Relaxed structures from a DFT study of a C vacancy near the interface of SiO2 on the polar faces of 4H-SiC (model 3)

They can include metastable forms and reference structures, such as a clean host or a free molecule. Learned potentials proposed many of the starting structures, and made any amorphous part.

A periodic cell (C90H8O62Si119, charge +1, net moment 1 μB), relaxed in r2SCAN:
279
Lattice="11.0972 0 0 -0.4268 11.089 0 -0.2774 0.1456 26.3739" pbc="T T T"
C 4.138 4.502 0.602
C 3.274 7.478 0.571
C 5.468 9.663 0.623
C 0.023 0.08 0.741
C 5.067 1.539 0.704
C 1.968 2.202 0.742
C 10.122 3.041 0.724
C 7.154 3.819 0.714
C 1.157 5.238 0.734
C 6.32 6.739 0.749
C 9.306 5.999 0.786
C 0.342 8.198 0.783
C 8.54 8.997 0.761
C 2.407 10.432 0.818
Si 3.728 2.779 1.248
Si 7.179 10.234 1.185
Si 0.744 3.526 1.341
Si 8.863 4.29 1.343
Si 5.844 5.026 1.318
Si 2.872 5.748 1.262
Si 8.032 7.231 1.348
Si 5.005 7.958 1.283
Si 4.184 10.899 1.274
Si 9.88 1.334 1.37
Si 6.693 2.153 1.394
Si -0.095 6.483 1.363
Si 2.038 8.67 1.357
Si 10.235 9.463 1.404
Si 1.636 0.568 1.617
C 7.182 10.223 3.127
C 9.741 1.312 3.227
C 6.737 2.057 3.229
C 3.73 2.784 3.165
C 0.755 3.524 3.226
C 8.866 4.269 3.223
C 5.863 5.013 3.198
C 2.893 5.752 3.171
C -0.089 6.485 3.243
C 8.023 7.245 3.221
C 5.013 7.97 3.175
C 2.048 8.69 3.244
C 4.174 10.913 3.182
C 10.183 9.453 3.271
C 1.622 0.568 3.402
Si 6.309 0.315 3.829
Si 5.429 3.299 3.84
Si 2.467 4.03 3.835
Si 7.581 5.509 3.846
Si 4.588 6.248 3.833
Si 6.73 8.475 3.804
Si 3.354 1.069 3.888
Si 0.341 1.825 3.926
Si 8.451 2.553 3.863
Si 10.577 4.768 3.87
Si 1.619 6.969 3.868
Si 9.734 7.721 3.877
Si 3.748 9.193 3.854
Si 0.776 9.907 3.942
Si 8.88 10.671 3.856
C 6.312 0.314 5.72
C 8.446 2.538 5.741
C 5.447 3.282 5.725
C 2.47 4.023 5.731
C 7.584 5.501 5.732
C 4.594 6.244 5.723
C 6.73 8.464 5.708
C 3.746 9.197 5.744
C 8.871 10.67 5.745
C 3.338 1.067 5.767
C 0.332 1.811 5.791
C 10.581 4.763 5.755
C 1.619 6.974 5.757
C 9.728 7.718 5.761
C 0.768 9.923 5.809
Si 1.621 0.571 6.413
Si 9.72 1.304 6.388
Si 6.73 2.042 6.353
Si 3.746 2.795 6.378
Si 0.767 3.539 6.396
Si 8.872 4.271 6.367
Si 5.872 5.012 6.357
Si 2.895 5.746 6.38
Si -0.087 6.489 6.393
Si 8.013 7.23 6.361
Si 5.024 7.964 6.364
Si 2.049 8.691 6.411
Si 10.149 9.437 6.41
Si 7.163 10.172 6.367
Si 4.181 10.914 6.381
C 6.726 2.035 8.229
C 8.877 4.268 8.24
C 5.868 5.005 8.235
C 8.018 7.225 8.242
C 5.019 7.954 8.25
C 1.613 0.572 8.298
C 9.723 1.297 8.257
C 3.74 2.79 8.252
C 0.768 3.532 8.276
C 2.889 5.743 8.264
C -0.084 6.495 8.277
C 2.042 8.694 8.294
C 10.151 9.44 8.296
C 7.163 10.16 8.25
C 4.171 10.91 8.259
Si 7.16 3.77 8.84
Si 10.996 0.075 8.936
Si 8.014 0.799 8.867
Si 5.01 1.553 8.878
Si 2.047 2.3 8.927
Si 10.152 3.021 8.881
Si 4.158 4.507 8.894
Si 1.186 5.259 8.919
Si 9.304 6.001 8.884
Si 6.314 6.732 8.87
Si 3.314 7.458 8.924
Si 0.336 8.215 8.949
Si 8.449 8.935 8.922
Si 5.452 9.676 8.887
Si 2.466 10.419 8.922
C 8.006 0.784 10.736
C 7.163 3.768 10.699
C 6.321 6.73 10.745
C -0.11 0.08 10.842
C 4.998 1.549 10.758
C 2.049 2.304 10.83
C 10.151 3.007 10.756
C 4.148 4.504 10.784
C 1.178 5.257 10.814
C 9.32 6 10.765
C 3.303 7.449 10.83
C 8.458 8.921 10.832
C 5.447 9.665 10.768
C 2.46 10.421 10.812
C 0.34 8.226 10.866
Si 6.725 2.035 11.293
Si 8.881 4.261 11.314
Si 5.878 5 11.313
Si 1.611 0.574 11.447
Si 9.67 1.307 11.434
Si 0.742 3.531 11.419
Si 8.026 7.175 11.441
Si 5.027 7.934 11.395
Si 7.157 10.152 11.395
Si 4.176 10.905 11.4
Si 3.764 2.793 11.477
Si 2.874 5.718 11.48
Si -0.085 6.494 11.47
Si 2.054 8.712 11.497
Si 10.152 9.452 11.52
C 6.718 2.012 13.101
C 8.905 4.27 13.133
C 5.859 5.003 13.127
C 1.61 0.603 13.326
C 0.711 3.533 13.297
C 5.03 7.897 13.266
C 7.142 10.125 13.268
C 4.194 10.897 13.282
C 9.616 1.314 13.358
C 2.865 5.692 13.435
C -0.062 6.501 13.388
C 8.03 7.126 13.365
C 2.083 8.737 13.431
C 3.795 2.795 13.457
C 10.156 9.475 13.479
Si 6.327 0.348 13.784
Si 0.243 1.809 13.849
Si 3.364 1.036 13.93
Si 8.286 2.67 13.867
Si 5.651 3.317 13.899
Si 10.512 4.772 13.89
Si 7.539 5.282 13.887
Si 4.632 6.155 13.862
Si 6.742 8.366 13.851
Si 2.39 3.929 14.049
Si 1.651 7.011 14.039
Si 9.716 7.699 14.022
Si 3.857 9.174 13.972
Si 8.78 10.674 14.006
Si 0.806 10.007 14.071
C 7.168 3.747 15.115
O 6.452 0.564 15.401
O 0.1 1.873 15.461
O 10.195 4.822 15.517
O 4.841 5.952 15.472
H 9.701 7.667 15.505
O 6.702 8.252 15.476
O 3.424 0.839 15.552
O 4.224 9.145 15.605
O 8.459 10.679 15.64
O 2.054 3.648 15.682
O 1.771 7.21 15.675
O 1.002 10.253 15.716
H 7.174 3.741 16.2
Si 1.022 2.653 16.53
Si 5.545 8.738 16.503
Si 7.111 11.097 16.464
Si 2.392 0.165 16.602
Si 10.496 4.872 17.103
Si 4.691 6.037 17.068
Si 1.846 6.752 17.226
O 1.714 1.452 17.348
O 6.295 9.945 17.288
O 7.921 1.184 17.486
O 0.007 3.43 17.52
O 0.557 5.885 17.486
O 3.157 5.865 17.488
O 5.205 7.518 17.514
O 5.477 4.821 17.763
O 2.692 10.497 17.817
O 9.298 5.457 18.031
O 1.808 7.834 18.428
Si 7.592 1.655 18.973
O 7.004 3.157 19.007
Si 5.675 4.061 19.172
Si 2.562 10.48 19.43
Si 9.608 6.208 19.461
O 10.486 7.59 19.458
O 4.425 3.12 19.594
O 6.532 0.655 19.703
Si 0.889 8.168 19.731
O 8.975 1.624 19.818
O 3.833 9.58 19.913
O 1.146 9.777 19.871
O 3.035 0.886 20.067
O 8.159 6.59 20.055
O 10.415 5.088 20.341
O 5.899 5.189 20.305
O 5.885 7.837 20.544
Si 3.814 2.136 20.739
Si 6.73 6.482 20.787
Si 4.772 8.906 21.041
O 1.349 7.545 21.171
Si 6.256 0.584 21.308
Si 9.023 1.664 21.424
O 4.995 1.52 21.666
O 2.883 3.001 21.735
Si 10.369 4.46 21.826
O 5.573 10.136 21.758
O 9.463 3.126 21.913
O 10.044 0.56 22.009
O 7.556 1.255 22.019
O 3.799 8.106 22.05
O 2.851 5.647 22.078
Si 2.476 7.213 22.28
O 7.024 6.23 22.372
O 0.706 4.167 22.486
Si 2.315 4.219 22.615
O 9.623 5.563 22.728
O 8.848 9.44 23.239
Si 8.204 5.848 23.391
Si 9.469 10.929 23.433
O 2.009 7.481 23.856
O -0.17 11.051 24.122
O 2.758 4.137 24.196
O 7.843 4.647 24.397
O 8.483 7.099 24.352
Si 8.078 8.628 24.411
O 8.89 0.59 24.459
O 6.473 8.701 24.538
O 5.323 4.024 24.647
O 3.911 9.035 24.64
O 5.703 11.127 24.55
O 4.127 6.353 24.756
Si 3.16 7.647 25.031
O 7.197 2.257 25.056
Si 3.959 4.769 25.097
Si 5.294 9.662 25.136
Si 7.472 0.703 25.215
Si 6.798 3.785 25.248
Si 0.817 0.425 25.547
O 1.356 1.999 25.701
O 8.704 9.245 25.761
O 1.736 10.58 25.771
H 4.804 1.695 25.981
H 9.886 3.187 26.001
H 0.829 5.375 26.009
H 6.065 6.868 26.028
H 9.057 6.15 26.07
H 0.057 8.354 26.06

A periodic cell (C90H8O62Si119, charge +1, net moment 1 μB), relaxed in r2SCAN:
279
Lattice="11.0972 0 0 -0.4268 11.089 0 -0.2774 0.1456 26.3739" pbc="T T T"
C 4.969 1.524 0.638
C 7.124 3.794 0.588
C 4.11 4.502 0.575
C 3.286 7.491 0.581
C 10.083 2.932 0.719
C 1.144 5.19 0.728
C 6.32 6.723 0.728
C 5.556 9.698 0.686
C 0.082 0.009 0.774
C 1.95 2.173 0.752
C 9.309 5.948 0.756
C 0.355 8.147 0.783
C 8.557 8.968 0.799
C 2.433 10.395 0.827
Si 6.695 2.045 1.126
Si 3.697 2.768 1.223
Si 0.714 3.471 1.337
Si 8.836 4.225 1.285
Si 5.836 4.994 1.267
Si 2.861 5.735 1.252
Si 8.04 7.182 1.328
Si 5.03 7.949 1.293
Si 4.193 10.892 1.286
Si 9.891 1.19 1.367
Si -0.098 6.435 1.355
Si 2.044 8.645 1.373
Si 10.266 9.407 1.423
Si 7.24 10.125 1.429
Si 1.666 0.531 1.634
C 6.766 1.978 3.073
C 3.733 2.749 3.142
C 9.753 1.244 3.228
C 0.754 3.478 3.219
C 8.862 4.217 3.178
C 5.871 4.967 3.155
C 2.892 5.718 3.16
C -0.087 6.44 3.236
C 8.032 7.197 3.21
C 5.026 7.931 3.182
C 4.184 10.879 3.187
C 2.055 8.653 3.254
C 10.198 9.402 3.288
C 7.196 10.141 3.26
C 1.637 0.526 3.414
Si 6.318 0.285 3.823
Si 8.449 2.492 3.804
Si 5.459 3.235 3.764
Si 2.472 3.991 3.82
Si 7.588 5.455 3.817
Si 4.593 6.199 3.815
Si 3.365 1.038 3.887
Si 0.347 1.78 3.923
Si 10.573 4.72 3.85
Si 1.621 6.929 3.866
Si 9.742 7.671 3.88
Si 6.737 8.397 3.852
Si 3.758 9.155 3.858
Si 8.909 10.619 3.902
Si 0.789 9.866 3.954
C 6.322 0.282 5.715
C 8.449 2.492 5.703
C 5.468 3.232 5.674
C 2.479 3.985 5.718
C 10.585 4.721 5.739
C 7.594 5.458 5.71
C 4.603 6.199 5.709
C 6.739 8.408 5.735
C 3.758 9.158 5.746
C 3.348 1.03 5.764
C 0.34 1.771 5.787
C 1.626 6.935 5.753
C 9.736 7.676 5.763
C 0.779 9.884 5.818
C 8.89 10.626 5.772
Si 6.742 2.006 6.338
Si 8.877 4.225 6.346
Si 5.884 4.964 6.331
Si 1.631 0.535 6.412
Si 9.728 1.269 6.382
Si 3.764 2.759 6.356
Si 0.775 3.501 6.385
Si 2.904 5.705 6.37
Si -0.079 6.446 6.388
Si 8.025 7.18 6.367
Si 5.029 7.917 6.369
Si 2.059 8.652 6.412
Si 10.164 9.393 6.422
Si 7.172 10.132 6.37
Si 4.192 10.879 6.378
C 6.738 2.003 8.216
C 3.755 2.759 8.235
C 8.887 4.231 8.224
C 5.88 4.967 8.216
C 8.03 7.185 8.244
C 1.624 0.539 8.295
C 9.732 1.266 8.251
C 0.779 3.5 8.267
C 2.901 5.709 8.256
C -0.073 6.459 8.272
C 5.027 7.916 8.252
C 2.054 8.659 8.295
C 10.162 9.402 8.302
C 7.172 10.125 8.25
C 4.182 10.876 8.255
Si 7.172 3.737 8.83
Si 8.024 0.767 8.861
Si 5.022 1.522 8.868
Si 2.06 2.27 8.916
Si 10.163 2.989 8.873
Si 4.171 4.474 8.883
Si 1.199 5.225 8.912
Si 9.316 5.962 8.879
Si 6.324 6.694 8.864
Si 3.324 7.422 8.923
Si 0.347 8.18 8.949
Si 8.459 8.899 8.922
Si 5.461 9.641 8.885
Si 2.477 10.387 8.919
Si -0.518 11.132 8.933
C 8.017 0.757 10.73
C 5.01 1.522 10.749
C 10.164 2.98 10.749
C 7.176 3.741 10.691
C 6.332 6.7 10.74
C 2.062 2.277 10.82
C 4.162 4.477 10.774
C 1.192 5.23 10.807
C 9.333 5.97 10.761
C 3.315 7.42 10.829
C 8.469 8.892 10.832
C 5.458 9.637 10.767
C 2.472 10.394 10.809
C -0.526 11.142 10.838
C 0.352 8.198 10.864
Si 6.737 2.009 11.285
Si 8.894 4.234 11.311
Si 5.89 4.972 11.308
Si 1.622 0.549 11.441
Si 9.681 1.281 11.428
Si 0.755 3.504 11.411
Si 8.038 7.146 11.438
Si 5.039 7.906 11.393
Si 7.169 10.126 11.393
Si 4.188 10.88 11.395
Si 3.777 2.769 11.467
Si 2.887 5.69 11.476
Si -0.071 6.467 11.465
Si 2.066 8.685 11.496
Si 10.164 9.426 11.52
C 6.731 1.991 13.094
C 8.92 4.247 13.131
C 5.872 4.98 13.123
C 1.621 0.583 13.321
C 0.724 3.512 13.288
C 5.044 7.875 13.265
C 7.155 10.104 13.267
C 4.207 10.878 13.277
C 9.628 1.292 13.352
C 3.807 2.777 13.444
C 2.879 5.671 13.432
C -0.047 6.481 13.381
C 8.043 7.103 13.363
C 2.097 8.716 13.429
C 10.169 9.454 13.481
Si 6.34 0.329 13.782
Si 0.254 1.791 13.844
Si 6.756 8.345 13.849
Si 3.376 1.02 13.917
Si 8.299 2.648 13.862
Si 5.663 3.295 13.893
Si 10.529 4.753 13.884
Si 7.552 5.259 13.884
Si 4.646 6.133 13.864
Si 2.403 3.91 14.042
Si 1.665 6.99 14.038
Si 9.731 7.676 14.019
Si 3.87 9.155 13.967
Si 8.793 10.656 14.007
Si 0.823 9.988 14.071
C 7.18 3.723 15.111
O 6.466 0.557 15.399
O 3.439 0.848 15.54
O 0.1 1.869 15.455
O 10.228 4.823 15.513
O 4.857 5.932 15.475
H 9.717 7.641 15.502
O 6.719 8.243 15.474
O 4.24 9.136 15.6
O 8.472 10.68 15.643
O 2.061 3.638 15.675
O 1.784 7.192 15.675
O 1.031 10.242 15.715
H 7.184 3.718 16.196
Si 1.023 2.65 16.523
Si 5.562 8.734 16.499
Si 7.123 11.096 16.468
Si 2.414 0.171 16.592
Si 10.522 4.885 17.099
Si 4.713 6.035 17.072
Si 1.87 6.76 17.235
O 1.715 1.448 17.336
O 6.309 9.94 17.286
O 7.92 1.178 17.504
O 0.013 3.433 17.517
O 0.589 5.883 17.51
O 3.18 5.87 17.499
O 5.223 7.519 17.51
O 5.513 4.839 17.785
O 2.747 10.542 17.809
O 9.317 5.498 18
O 1.836 7.864 18.419
Si 7.587 1.647 18.992
O 7.027 3.163 19.035
Si 5.721 4.103 19.205
Si 9.611 6.31 19.401
O 10.493 7.686 19.383
Si 2.555 10.564 19.416
O 4.456 3.193 19.645
O 6.5 0.672 19.718
Si 0.892 8.255 19.691
O 1.12 9.868 19.792
O 8.961 1.587 19.858
O 8.153 6.729 19.943
O 3.019 0.975 20.045
O 3.789 9.653 19.959
O 5.976 5.245 20.32
O 10.406 5.239 20.344
O 5.844 7.91 20.469
Si 6.754 6.601 20.726
Si 3.806 2.201 20.759
Si 4.745 8.948 21.049
O 1.327 7.691 21.164
Si 6.223 0.604 21.324
Si 8.946 1.803 21.453
O 4.96 1.537 21.687
O 2.881 3.074 21.753
O 9.221 3.348 21.786
Si 10.297 4.552 21.796
O 5.544 10.162 21.796
O 7.524 1.262 22.038
O 2.684 5.719 22.096
O 3.804 8.109 22.057
O 10.051 0.939 22.239
O 7.108 6.47 22.307
Si 2.421 7.308 22.29
O 0.612 4.096 22.421
Si 2.214 4.26 22.61
O 9.661 5.644 22.786
O 8.618 9.829 23.276
Si 8.254 6.112 23.368
Si 9.801 0.132 23.599
O 1.991 7.648 23.862
O 2.635 4.214 24.201
O 8.682 7.403 24.213
O -0.231 11.052 24.19
Si 8.043 8.835 24.407
O 7.162 2.591 24.466
O 7.704 5.095 24.479
O 6.443 8.72 24.543
O 5.225 4.17 24.553
O 6.276 0.135 24.706
O 4.048 6.431 24.738
O 3.946 9.154 24.719
O 8.914 0.856 24.773
Si 3.151 7.762 25.038
Si 6.726 3.998 25.098
Si 3.862 4.847 25.072
Si 7.39 1.206 25.226
Si 5.362 9.745 25.202
Si 0.836 0.386 25.584
O 1.356 1.961 25.713
O 8.603 9.415 25.8
O 1.758 10.543 25.778
H 4.613 1.626 25.917
H 9.873 3.065 25.997
H 0.813 5.331 26.003
H 9.066 6.129 26.04
H 6.06 6.877 26.006
H 0.066 8.319 26.06

A periodic cell (C90H8O62Si119, charge +1, net moment 1 μB), relaxed in r2SCAN:
279
Lattice="11.0972 0 0 -0.4268 11.089 0 -0.2774 0.1456 26.3739" pbc="T T T"
C 7.133 3.718 0.646
C 4.124 4.512 0.6
C 3.314 7.503 0.564
C 5.6 9.763 0.595
C 0.11 0.029 0.736
C 4.982 1.552 0.676
C 10.082 2.93 0.718
C 1.154 5.203 0.731
C 6.345 6.728 0.715
C 1.964 2.196 0.754
C 9.309 5.956 0.774
C 0.365 8.156 0.781
C 8.557 9.038 0.789
C 2.455 10.408 0.821
Si 3.705 2.78 1.242
Si 9.804 1.147 1.321
Si 6.674 1.991 1.333
Si 0.705 3.474 1.329
Si 8.846 4.219 1.304
Si 5.858 4.992 1.282
Si 2.872 5.752 1.258
Si 8.056 7.235 1.317
Si 5.074 8 1.25
Si 7.308 10.403 1.34
Si 4.216 10.909 1.26
Si -0.092 6.446 1.36
Si 2.058 8.66 1.358
Si 10.277 9.438 1.405
Si 1.671 0.548 1.618
C 9.756 1.282 3.225
C 6.732 2.043 3.212
C 3.736 2.78 3.16
C 0.756 3.506 3.216
C 8.864 4.243 3.195
C 5.878 5 3.167
C 2.901 5.749 3.161
C -0.081 6.466 3.239
C 8.04 7.238 3.201
C 5.043 7.978 3.151
C 2.065 8.678 3.243
C 7.204 10.21 3.214
C 4.197 10.907 3.177
C 10.205 9.438 3.277
C 1.64 0.554 3.403
Si 6.324 0.315 3.847
Si 8.455 2.52 3.834
Si 5.447 3.283 3.818
Si 2.47 4.019 3.819
Si 7.595 5.495 3.817
Si 4.606 6.245 3.801
Si 6.754 8.467 3.811
Si 3.768 9.189 3.84
Si 3.369 1.063 3.88
Si 0.338 1.806 3.91
Si 10.576 4.745 3.851
Si 1.627 6.959 3.861
Si 9.748 7.708 3.869
Si 0.794 9.896 3.941
Si 8.908 10.663 3.886
C 6.32 0.308 5.736
C 8.454 2.523 5.729
C 5.457 3.277 5.714
C 2.477 4.016 5.721
C 10.587 4.75 5.744
C 7.595 5.491 5.715
C 4.606 6.238 5.703
C 6.743 8.448 5.714
C 3.76 9.188 5.738
C 3.351 1.059 5.764
C 0.344 1.799 5.785
C 1.628 6.965 5.752
C 9.739 7.707 5.758
C 0.782 9.913 5.812
C 8.891 10.657 5.769
Si 6.739 2.038 6.346
Si 5.883 5.004 6.338
Si 1.633 0.565 6.404
Si 9.733 1.297 6.383
Si 3.757 2.79 6.364
Si 0.775 3.528 6.382
Si 8.878 4.257 6.351
Si 2.907 5.737 6.363
Si -0.078 6.476 6.381
Si 8.025 7.217 6.354
Si 5.036 7.954 6.355
Si 2.062 8.682 6.403
Si 10.165 9.425 6.412
Si 7.176 10.162 6.367
Si 4.191 10.906 6.379
C 6.735 2.031 8.228
C 3.749 2.785 8.246
C 8.885 4.261 8.232
C 5.878 5 8.226
C 8.028 7.216 8.241
C 5.028 7.946 8.248
C 1.623 0.565 8.296
C 9.732 1.292 8.257
C 0.777 3.526 8.27
C 2.901 5.737 8.256
C -0.074 6.486 8.272
C 2.054 8.686 8.292
C 10.163 9.43 8.3
C 7.173 10.152 8.254
C 4.179 10.902 8.26
Si 7.169 3.766 8.832
Si -0.092 0.069 8.929
Si 8.023 0.794 8.861
Si 5.018 1.548 8.869
Si 2.056 2.295 8.917
Si 10.161 3.016 8.873
Si 4.169 4.502 8.883
Si 1.197 5.251 8.908
Si 9.314 5.992 8.875
Si 6.324 6.725 8.863
Si 3.325 7.45 8.916
Si 0.347 8.206 8.942
Si 8.459 8.927 8.917
Si 5.461 9.668 8.882
Si 2.474 10.412 8.915
C 8.014 0.781 10.735
C 7.171 3.766 10.697
C 6.329 6.726 10.744
C -0.102 0.076 10.841
C 5.006 1.545 10.755
C 2.057 2.299 10.826
C 10.16 3.005 10.753
C 4.158 4.501 10.78
C 1.188 5.253 10.81
C 9.328 5.995 10.763
C 3.312 7.444 10.829
C 8.466 8.916 10.833
C 5.455 9.66 10.769
C 2.467 10.416 10.811
C 0.349 8.22 10.864
Si 6.733 2.033 11.284
Si 8.89 4.258 11.307
Si 5.885 4.997 11.308
Si 1.619 0.57 11.439
Si 9.678 1.304 11.426
Si 0.752 3.527 11.411
Si 8.034 7.17 11.435
Si 5.035 7.93 11.392
Si 7.166 10.149 11.389
Si 4.183 10.902 11.391
Si 3.772 2.79 11.466
Si 2.883 5.714 11.473
Si -0.076 6.489 11.461
Si 2.061 8.707 11.491
Si 10.16 9.448 11.513
C 6.726 2.012 13.097
C 8.913 4.268 13.131
C 5.865 5.002 13.128
C 1.617 0.6 13.324
C 0.72 3.53 13.294
C 5.037 7.895 13.27
C 7.15 10.125 13.269
C 4.2 10.896 13.278
C 9.624 1.313 13.356
C 2.873 5.692 13.439
C -0.056 6.499 13.385
C 8.036 7.125 13.367
C 2.089 8.734 13.431
C 3.802 2.794 13.454
C 10.162 9.473 13.481
Si 6.331 0.348 13.773
Si 0.251 1.807 13.842
Si 6.749 8.366 13.848
Si 3.371 1.036 13.921
Si 8.294 2.668 13.861
Si 5.657 3.315 13.893
Si 10.522 4.769 13.88
Si 7.546 5.281 13.883
Si 4.639 6.152 13.866
Si 2.399 3.929 14.042
Si 1.654 7.009 14.036
Si 9.723 7.696 14.018
Si 3.861 9.175 13.964
Si 8.789 10.676 14.001
Si 0.812 10.004 14.064
C 7.174 3.744 15.114
O 6.447 0.567 15.396
O 3.43 0.845 15.549
O 0.111 1.871 15.459
O 10.214 4.82 15.515
O 4.847 5.944 15.486
H 9.71 7.661 15.503
O 6.707 8.267 15.479
O 4.222 9.155 15.604
O 8.465 10.697 15.645
O 2.063 3.653 15.684
O 1.758 7.208 15.681
O 1.007 10.251 15.716
H 7.18 3.744 16.2
Si 7.107 11.099 16.448
Si 1.033 2.655 16.52
Si 5.543 8.752 16.494
Si 2.393 0.172 16.589
Si 10.508 4.866 17.096
Si 4.683 6.061 17.075
Si 1.835 6.762 17.23
O 1.719 1.456 17.348
O 6.293 9.959 17.292
O 7.892 1.191 17.494
O 0.019 3.426 17.523
O 0.553 5.886 17.514
O 3.151 5.885 17.504
O 5.196 7.542 17.515
O 5.465 4.872 17.834
O 2.691 10.517 17.822
O 9.3 5.426 18.031
O 1.792 7.845 18.44
Si 7.533 1.668 18.956
O 6.949 3.155 19.046
Si 5.643 4.101 19.23
Si 2.512 10.5 19.423
Si 9.586 6.192 19.451
O 10.472 7.568 19.467
O 6.52 0.646 19.731
O 4.393 3.156 19.655
Si 0.862 8.183 19.732
O 1.09 9.804 19.846
O 8.88 1.6 19.861
O 3.776 9.602 19.936
O 8.13 6.602 20.003
O 3.009 0.902 20.089
O 10.333 5.063 20.382
O 5.921 5.176 20.403
O 5.846 7.84 20.448
Si 3.758 2.163 20.772
Si 6.729 6.526 20.783
Si 4.718 8.85 21.005
O 1.313 7.616 21.195
Si 6.132 0.505 21.275
Si 9.055 1.654 21.428
O 4.971 1.519 21.683
O 5.529 10.08 21.744
O 2.85 3.001 21.798
O 10.096 0.564 21.936
Si 10.287 4.451 21.869
O 9.328 3.121 21.96
O 3.797 8.027 22.021
O 2.692 5.646 22.092
O 7.497 1.125 22.179
Si 2.421 7.231 22.31
O 7.06 6.44 22.37
O 0.614 4.067 22.493
Si 2.22 4.212 22.665
O 9.563 5.531 22.79
O 8.932 9.507 23.219
Si 8.184 6.01 23.438
Si 9.591 10.963 23.399
O 2.019 7.586 23.871
Si 7.395 1.062 23.95
O -0.086 11.118 24.1
O 2.651 4.178 24.235
O 8.915 0.698 24.28
O 8.639 7.243 24.348
Si 8.154 8.744 24.433
O 5.76 11.196 24.364
O 7.191 2.495 24.504
O 7.653 4.953 24.498
O 6.549 8.794 24.46
O 5.211 4.026 24.612
O 4.018 9.07 24.64
O 4.087 6.369 24.721
Si 3.2 7.713 25.041
Si 3.885 4.799 25.115
Si 5.397 9.754 25.118
Si 6.708 3.866 25.188
Si 0.882 0.412 25.576
O 1.398 1.986 25.7
O 8.683 9.435 25.771
O 1.8 10.558 25.759
H 4.737 1.685 25.953
H 9.844 3.093 25.993
H 0.821 5.355 26.006
H 6.094 6.866 25.993
H 9.083 6.117 26.061
H 0.079 8.322 26.058
